First-principles data

Crystal, Symmetry, Functional, Result
ZnRh₅Ta₄, P4/mmm, r2SCAN, ω_p 6.14 eV; √⟨v_F²⟩ 5.49 ×10⁵ m/s; ρ·λ 7.61 ×10⁻¹⁶ Ω m²; lowest Drude plasma frequency 5.28 eV; highest plasma frequency ω_p in any direction 6.53 eV; product of bulk resistivity and mean free path (ρ_0λ) along the optimal axis 6.59 ×10⁻¹⁶ Ω m²
IrNbTi₂, P4₂/mmc, r2SCAN, real relative permittivity (n² − k²) at 633 nm -5.4; imaginary part of the dielectric constant at a wavelength of 633 nm 35
SrK₂I₂Br₂, C2/m, r2SCAN+rVV10, CBM effective mass 0.65 m_e
Ti2N2F, I4/mmm, r2SCAN, "absorption cross section per particle volume (C_abs/V) for a small sphere immersed in water, 400 to 700 nm 11 μm²/μm³; absorption cross section per particle volume (C_abs/V) for a small sphere immersed in water, 700 to 1350 nm 17 μm²/μm³"
YIr2Al10, Cmcm, r2SCAN, shear modulus G 81.5 GPa; elastic modulus (E) 202 GPa; Poisson's ratio σ 0.24; ρ 5.92 g/cm3; bulk modulus (K) 130 GPa; universal anisotropic index 0.03
C₂₆H₂₂N₄O₄, P1̄, r2SCAN+rVV10, effective mass of electrons at an angle of 10° to the crystallographic b axis 1.1 m_e; m_n* at 17° to the bc-plane normal 12 m_e
AgMg₃Y, P2₁/m, r2SCAN, "hyperbolic bandwidth 0.00 eV; mean ε2 over 800–2500 nm (interband only, no Drude term) 49"
CuPt₂Pd, P4/mmm, r2SCAN, absorptive part of the interband relative permittivity at 3 eV 11; absorptive part of the interband relative permittivity at 5 eV 4.5
Al₄NbTi₅, P4/mmm, r2SCAN, absorptive part of the interband relative permittivity at 0.5 eV 43; absorptive part of the interband relative permittivity at 0.75 eV 46; absorptive part of the interband relative permittivity at 1 eV 44; absorptive part of the interband relative permittivity at 1.25 eV 38; absorptive part of the interband relative permittivity at 1.5 eV 31; absorptive part of the interband relative permittivity at 2 eV 24
Pt₃Mo, I4/mmm, r2SCAN, density of states at the Fermi level 0.66 per eV per atom
Sr₂BaNa₃Sb₃, Amm2, r2SCAN+rVV10, electron mass parallel to the a-axis 0.15 m_e; m_e*[001] 0.93 m_e; effective mass of electrons along the crystallographic b axis 1.2 m_e
Mg8NiGa2, C2/m, r2SCAN, magnitude of C_Q(Ga) 11.9 MHz; highest ν_NQR(Ga) 6.52 MHz
chlorothiazide form I (C₇H₆O₄N₃S₂Cl), -, r2SCAN+rVV10, 2p orbital population per N atom (occupied states) 3.8; occupied N 2p band center relative to the valence band maximum -4.75 eV; 3p orbital population per S atom (occupied states) 1.5; occupied S 3p band center relative to the valence band maximum -7.10 eV; 3p orbital population per Cl atom (occupied states) 5.0; occupied Cl 3p band center relative to the valence band maximum -2.81 eV
YSbSe₃, R3̄, r2SCAN+rVV10, average Y Bader charge 1.96 e; average Sb Bader charge 1.14 e; average Se Bader charge -1.03 e
Pa₂GeS₆, Pnnm, r2SCAN+rVV10, 3p orbital population per S atom (occupied states) 4.3; occupied S 3p band center relative to the valence band maximum -2.40 eV
AlIn₄Mg₂Sr, R3̄m, r2SCAN, ρλ figure of merit along the worst transport axis 42.3 ×10⁻¹⁶ Ω m²